1. Tl₂Cu₂GeTe₄ [Fmm2], (110) surface plane, film 16.5 angstroms in thickness: HISS VBM depth below vacuum 5.69 eV